Calculated properties

Na2PdO3 (C2/m) was studied in HSE06+D3, where its net spin moment equals 0.00 Bohr magnetons per atom.